DFT results

| Compound | Space group | System | Functional | Remark | Result |
|---|---|---|---|---|---|
| (Zn, O)-codoped zb-Al₀.₆₇Sc₀.₃₃N (Zn on 2.08% of cation sites, O on 2.08% of anion sites) | - | no applied stress, one SQS realization with cell contents Al₃₁Sc₁₆ZnN₄₇O | r²SCAN+rVV10 | - | ECN(N) 3.8; mean N bond length 1.950 Å; ECN(O) 3.3; mean O bond length 1.974 Å |
| a-InGaZnO₄ surface at a coverage of 6.9 OH/nm² | - | band of the antisymmetric C-H stretch of CH3 bonded to Sn (4 modes per cell) at the reacting site after the step O-SnMe3* + H2O → O-SnMe2(OH)* + CH4 (earlier: SnMe4 binds at O-H and loses Me as CH4), 1.2 nm² supercell | DFT-PBEsol | one small patch, and a learned potential made the glass; another conformer than in r2SCAN+rVV10; the product may have lower forms | avg. bond length (stretching bonds) 1.101 Å |
| amorphous Al2O3 on amorphous In3GaZn2O8 | - | O atom (bonded to 3 Al at 1.76 to 1.91 Å; 2.7 Å from the defect's centre; 4.2 Å into the amorphous Al2O3 from the interface) at an O vacancy with added F (charge +1; 1.8 Å into the amorphous Al2O3 from the interface) in a stack | r²SCAN ΔSCF on HSE06 geometries | atoms' shifts narrowly missed their lab check; one small model of the interface; includes a wider rearrangement of the stack | O 1s core-level shift relative to the same atom in the defect-free structure 0.74 eV |
| the reaction (CH3)3CNH2* → CH3C(CH2)(CH3)NH2* + H* on Ru(0001) precovered with 0.6 cymene per nm² | - | 1.59 nm² cell, cymene: p-cymene | r²SCAN+rVV10//rev-vdW-DF2 | the same calculation in rev-vdW-DF2 missed its lab check on clean surfaces' barriers | activation barrier relative to the adsorbed reactant 0.67 eV |
| Sn cluster with 2 atoms on θ-TaN(0001), the next N sites being fully occupied by NH | - | lowest-energy flat-lying configuration | DFT-PBEsol | an idealized termination | closest Sn···Sn contact within the cluster 3.18 Å; shortest adsorbate–N(surface) distance 2.17 Å; Q_Bader of the cluster 1.41 e; sum of the Hirshfeld spin moments of the cluster atoms 0.0 μ_B; cluster–substrate binding energy excluding the relaxation of the detached cluster (positive = bound) 2.36 eV |
| reaction cyclo[CH₂CH₂CH₂CH₂CH₂]* → cyclo[CH₂CH₂CH₂CH₂CH]* + H* on Si-terminated Mo₅Si₃(110) | - | - | rev-vdW-DF2 | not checked against measurements | reaction energy relative to isolated adsorbed species, without coadsorbate interactions -0.23 eV |
| mixed H/F-terminated Si(111) obtained by exchanging 5.2 H per nm² for F on the fully H-capped top Si atoms | - | one impact of a neutral 50 eV Ar atom, normally incident, aimed 1.28 Å from F at height 1.6 Å and 1.25 Å from Si at depth 0.1 Å, substrate temperature 0 K, depths relative to the highest substrate atom, negative above it | r²SCAN molecular dynamics | one trajectory, not a mean | projectile depth at 27.3 fs -0.76 Å; projectile depth at 32.3 fs -0.19 Å; projectile depth at 60.4 fs 2.71 Å; projectile depth at 130.7 fs 5.16 Å; projectile depth at 351.2 fs 3.49 Å; projectile depth at 553.8 fs 2.70 Å |
| amorphous gallium zinc oxide with an atomic Ga:Zn ratio of 2:1 | - | O atom (bonded to 1 Ga and 2 Zn; 3.53 Å from the defect) at an O vacancy holding two H (charge +2; as one H on metal and a hydroxyl; the missing O was bonded to 2 Ga and 2 Zn; nearest metals Ga at 1.7 Å, Ga at 2.3 Å, Zn at 2.4 Å, Zn at 2.5 Å and Ga at 3.5 Å) | LAK on r²SCAN geometries | such values missed their lab check; a learned potential made the glass | ¹⁷O quadrupole coupling C_Q (eQV_zz/h) 3.91 MHz |
| Al(CH3)3 adsorbed on Al-terminated Al3Ti(110) precovered with 3.6 CH3CH(CH3)O per nm² | - | 1.4 nm² cell | RPBE//rev-vdW-DF2 | a rough estimate, and no saddle | energy cost of forcing the molecule through the layer, with respect to the gas 2.33 eV |
| near-interface germanium interstitial in HfO₂/SiO₂/strained Si₀.₇₅Ge₀.₂₅(001) (lattice-matched in plane to Si) | - | 0.3 Å into the Si0.75Ge0.25 from interface 4, the lower (001) face of Si0.75Ge0.25 against SiO2, bonded to 3 Ge + 2 Si at charge +2, bonded to 1 Ge + 1 H + 1 Si at charge -1 | HISS | one site in one model; shallow levels aren't counted; the defect moves or rebonds away from this site | stable charge from the valence band maximum to the conduction band minimum of Si₀.₇₅Ge₀.₂₅ 0.00 e |
| initially bare amorphous HfO2, then modified (O replaced by 2 F: 2.5 per nm²) | - | recoil ejection of HfF from the surface, kick along the outward normal to the group HfF as a whole with ligands that it shared with its neighbours, which has 3 Hf-O, 3 Hf-F and 1 F-Hf bonds to the surface and whose Hf lies 2.83 Å below the highest atom, 1.19 nm² cell at 0 K, one trajectory after a recoil of 17.96 eV, the departing fragment being the kicked atoms with any ligands that hung on them, less any that have broken away | r²SCAN molecular dynamics | may be off, as the trajectory didn't conserve energy well; a learned potential made the glass | force opposing the fragment's departure at 151.44 fs 2.87 eV/Å; force opposing the fragment's departure at 198.04 fs 2.32 eV/Å; force opposing the fragment's departure at 262.64 fs -0.07 eV/Å; force opposing the fragment's departure at 310.01 fs 3.07 eV/Å; force opposing the fragment's departure at 361.48 fs 5.68 eV/Å |
| BN | F-43m | S on N's site next to Si on B's site, in its lowest form at each charge | DFT-HSE06 | not checked against measurements | Ω_rel at q = 0 18.8 Å^3; biaxial strain coefficient of the defect formation energy ((001) plane, tensile positive), lowest value over all orientations, charge state 0 -823 meV/%; maximum dE_f/dε over defect orientations for biaxial tensile strain in the (001) plane, charge state 0 -576 meV/%; strain derivative of the defect formation energy for uniaxial stress along [110] (tensile strain positive), charge state 0, minimum over defect orientations -502 meV/%; strain sensitivity of the defect formation energy under [110] uniaxial tensile stress, signed maximum over orientations (q = 0) -232 meV/% |
| single-electron reduction of [Cu(C₃H₄N₂)₃(H₂O)₂]²⁺ to [Cu(C₃H₄N₂)₃]⁺ with dissociation of 2 H₂O (aq) | - | ligand, in any protonation state: imidazole | r²SCAN-D4/SMD//B3LYP-D4 with 12 explicit outer waters | the method's mean absolute error on like measurements is 0.30 V | standard half-cell reduction potential versus SHE 0.03 V |
| interstitial N₂ molecule in amorphous In-Ga-Zn oxide (In:Ga:Zn = 2:3:1) | - | mean over sites next to voids | DD-PBE0 + transition-state theory with r²SCAN prefactors | a learned potential made the glass; not checked against measurements; a lower hop is often missed; one hop doesn't show how mobile it is | common logarithm of the N₂ jump rate over the lowest barrier, per second, 100 °C, charge state 0 -16.2; common logarithm of the N₂ jump rate over the lowest barrier, per second, 250 °C, charge state 0 -8.0; common logarithm of the N₂ jump rate over the lowest barrier, per second, 400 °C, charge state 0 -3.4 |
| cubic Sc2O3 | Ia-3 | interstitial Al, in the lowest form on its migration path | DFT-PBEsol | a rival form or path lies close; not checked against measurements | minimum principal component of the elastic dipole tensor, charge state +3, Fermi level at the valence band maximum (positive for expansion) 16.1 eV; intermediate principal value of the elastic dipole tensor (positive = expansive) for charge state +3, Fermi level at the VBM 17.4 eV; largest principal value of the elastic dipole tensor in charge state +3 with the Fermi level at the VBM (positive for lattice expansion) 20.0 eV |
| reaction of HF with Ge(OGeH₃)₂(OH)–OGeH₃ (model compound for GeO₂) that cleaves the Ge–O linkage in aqueous solution | - | 3 additional explicit H₂O, etchant at 1 mol L⁻¹, associative reaction path | ωB97M-V/C-PCM//B3LYP-D4 | this method missed its lab check; the change with temperature is unreliable | log10(k_Eyring/s⁻¹) per bond at 80 °C with 1 mol/L etchant 5.4 |